Crystal  System  Theory  Remark  Result
Al atom at the [1-210]-axis symmetric tilt grain boundary on the (20-21) plane of hcp Ru  one solute per 0.72 nm² of boundary area  r2SCAN  this method missed its lab check  segregation energy from a substitutional site in bulk Ru (negative if bound) (most stable site) -0.61 eV
Ni at the coincidence interface between Ru(0001) and β-Si3N4(0001)  solute on an Ru site 1.2 Å from the interface, one per 1.58 nm², 25:3 cell match, 30° rotation, Si3N4 strain 2.6% and 2.6%  r2SCAN  not checked against measurements; an idealized interface, with no sites tried inside the Si3N4  segregation energy from a substitutional site in bulk Ru (negative if bound) -0.92 eV
Si at the Ru(0001)/TiN(111) coincidence interface with N-terminated TiN  solute coverage 1 atom per 1.01 nm², 16:13 coincidence cell, 13.9° rotation, TiN strained 0.3% and 0.3%  RPBE  not checked against measurements; an idealized interface, with no sites tried inside the TiN  segregation energy from a substitutional site in bulk Ru (negative if bound) (most stable site) -0.54 eV
zinc at the coincidence-lattice interface between Ru(0001) and the Si-terminated (111) face of cubic 3C-SiC  solute coverage 1 atom per 0.76 nm², 4:3 coincidence cell, 30° rotation, SiC strained 1.4% and 1.4%  RPBE  not checked against measurements; an idealized interface, with no sites tried inside the SiC  segregation energy from a substitutional site in bulk Ru (negative if bound) (most stable site) -0.71 eV